Computed values

amorphous C0.78H0.22 (2.332 g/cc) | r2SCAN+rVV10 (remark: a learned potential made the glass; this method failed its lab check; its conductivities tend to be low) | thermal conductivity at 100 K from Allen-Feldman theory 0.409 W/(m·K) | thermal conductivity at 150 K from Allen-Feldman theory 0.732 W/(m·K) | thermal conductivity at 200 K from Allen-Feldman theory 1.04 W/(m·K) | thermal conductivity at 250 K from Allen-Feldman theory 1.32 W/(m·K) | thermal conductivity at 400 K from Allen-Feldman theory 1.91 W/(m·K) | thermal conductivity at 500 K from Allen-Feldman theory 2.15 W/(m·K)
amorphous Ta2O5/BaO-doped TiO2 (10.5 mol% Ta2O5 and 7.7 mol% BaO) | r2SCAN+rVV10 (remark: a learned potential made the glass; this method failed its lab check; its conductivities tend to be low) | thermal conductivity at 600 K from Allen-Feldman theory 1.13 W/(m·K)
amorphous TiO2-Nb2O5-La2O3 (21.3 mol% Nb2O5 and 12 mol% La2O3, balance TiO2) | r2SCAN+rVV10 (remark: a learned potential made the glass; this method failed its lab check; its conductivities tend to be low) | thermal conductivity at 600 K from Allen-Feldman theory 1.05 W/(m·K)
amorphous C0.8Si0.2 (2.629 g/cc) | r2SCAN+rVV10 (remark: a learned potential made the glass; this method failed its lab check; its conductivities tend to be low) | thermal conductivity at 100 K from Allen-Feldman theory 0.438 W/(m·K) | thermal conductivity at 150 K from Allen-Feldman theory 0.738 W/(m·K) | thermal conductivity at 200 K from Allen-Feldman theory 0.986 W/(m·K) | thermal conductivity at 250 K from Allen-Feldman theory 1.18 W/(m·K) | thermal conductivity at 400 K from Allen-Feldman theory 1.53 W/(m·K) | thermal conductivity at 500 K from Allen-Feldman theory 1.66 W/(m·K)
amorphous Hf62Al22Si8Zr8 oxide | r2SCAN+rVV10 (remark: a learned potential made the glass; this method failed its lab check; its conductivities tend to be low) | thermal conductivity at 600 K from Allen-Feldman theory 0.958 W/(m·K)
amorphous Se46As24Sb21Ge9 | r2SCAN+rVV10 (remark: a learned potential made the glass; this method failed its lab check; its conductivities tend to be low) | thermal conductivity at 100 K from Allen-Feldman theory 0.132 W/(m·K) | thermal conductivity at 150 K from Allen-Feldman theory 0.140 W/(m·K) | thermal conductivity at 200 K from Allen-Feldman theory 0.143 W/(m·K) | thermal conductivity at 250 K from Allen-Feldman theory 0.144 W/(m·K) | thermal conductivity at 400 K from Allen-Feldman theory 0.146 W/(m·K) | thermal conductivity at 500 K from Allen-Feldman theory 0.147 W/(m·K)
amorphous TiO2-BaO (49 mol% BaO, balance TiO2) | r2SCAN+rVV10 (remark: a learned potential made the glass; this method failed its lab check; its conductivities tend to be low) | thermal conductivity at 600 K from Allen-Feldman theory 0.621 W/(m·K)
amorphous Hf63Ta19Y12Si6 oxide | r2SCAN+rVV10 (remark: a learned potential made the glass; this method failed its lab check; its conductivities tend to be low) | thermal conductivity at 600 K from Allen-Feldman theory 0.928 W/(m·K)
amorphous WO3/In2O3-doped ZnO (15.5 mol% WO3 and 3.6 mol% In2O3) | r2SCAN+rVV10 (remark: a learned potential made the glass; this method failed its lab check; its conductivities tend to be low) | thermal conductivity at 600 K from Allen-Feldman theory 0.791 W/(m·K)
amorphous Se78Ga22 | r2SCAN+rVV10 (remark: a learned potential made the glass; this method failed its lab check; its conductivities tend to be low) | thermal conductivity at 100 K from Allen-Feldman theory 0.141 W/(m·K) | thermal conductivity at 150 K from Allen-Feldman theory 0.149 W/(m·K) | thermal conductivity at 200 K from Allen-Feldman theory 0.153 W/(m·K) | thermal conductivity at 250 K from Allen-Feldman theory 0.155 W/(m·K) | thermal conductivity at 400 K from Allen-Feldman theory 0.157 W/(m·K) | thermal conductivity at 500 K from Allen-Feldman theory 0.157 W/(m·K)
amorphous SiO2-La2O3-CaO (17.6 mol% La2O3 and 14.1 mol% CaO, balance SiO2) | r2SCAN+rVV10 (remark: a learned potential made the glass; this method failed its lab check; its conductivities tend to be low) | thermal conductivity at 600 K from Allen-Feldman theory 0.760 W/(m·K)
amorphous Ta31Ge30Si24Nb15 oxide | r2SCAN+rVV10 (remark: a learned potential made the glass; the cells have voids; this method failed its lab check; its conductivities tend to be low) | thermal conductivity at 100 K from Allen-Feldman theory 0.353 W/(m·K) | thermal conductivity at 150 K from Allen-Feldman theory 0.458 W/(m·K) | thermal conductivity at 200 K from Allen-Feldman theory 0.527 W/(m·K) | thermal conductivity at 250 K from Allen-Feldman theory 0.578 W/(m·K) | thermal conductivity at 400 K from Allen-Feldman theory 0.669 W/(m·K) | thermal conductivity at 500 K from Allen-Feldman theory 0.701 W/(m·K)
amorphous Si0.75Zr0.25O1.61N0.26 | r2SCAN+rVV10 (remark: a learned potential made the glass; this method failed its lab check; its conductivities tend to be low) | thermal conductivity at 100 K from Allen-Feldman theory 0.410 W/(m·K) | thermal conductivity at 150 K from Allen-Feldman theory 0.571 W/(m·K) | thermal conductivity at 200 K from Allen-Feldman theory 0.685 W/(m·K) | thermal conductivity at 250 K from Allen-Feldman theory 0.768 W/(m·K) | thermal conductivity at 400 K from Allen-Feldman theory 0.918 W/(m·K) | thermal conductivity at 500 K from Allen-Feldman theory 0.973 W/(m·K)
amorphous C69N13Si11O7 (3.003 g/cc) | r2SCAN+rVV10 (remark: a learned potential made the glass; the glass is under strong stress; the alloy has partly unmixed; this method failed its lab check; its conductivities tend to be low) | thermal conductivity at 100 K from Allen-Feldman theory 0.422 W/(m·K) | thermal conductivity at 150 K from Allen-Feldman theory 0.772 W/(m·K) | thermal conductivity at 200 K from Allen-Feldman theory 1.11 W/(m·K) | thermal conductivity at 250 K from Allen-Feldman theory 1.40 W/(m·K) | thermal conductivity at 400 K from Allen-Feldman theory 2.01 W/(m·K) | thermal conductivity at 500 K from Allen-Feldman theory 2.25 W/(m·K)
amorphous Hf0.1Te0.9O2 | r2SCAN+rVV10 (remark: a learned potential made the glass; this method failed its lab check; its conductivities tend to be low) | thermal conductivity at 600 K from Allen-Feldman theory 0.562 W/(m·K)
amorphous Y2O3-doped SiO2 (8.1 mol% Y2O3) | r2SCAN+rVV10 (remark: a learned potential made the glass; this method failed its lab check; its conductivities tend to be low) | thermal conductivity at 100 K from Allen-Feldman theory 0.429 W/(m·K) | thermal conductivity at 150 K from Allen-Feldman theory 0.588 W/(m·K) | thermal conductivity at 200 K from Allen-Feldman theory 0.698 W/(m·K) | thermal conductivity at 250 K from Allen-Feldman theory 0.778 W/(m·K) | thermal conductivity at 400 K from Allen-Feldman theory 0.923 W/(m·K) | thermal conductivity at 500 K from Allen-Feldman theory 0.977 W/(m·K)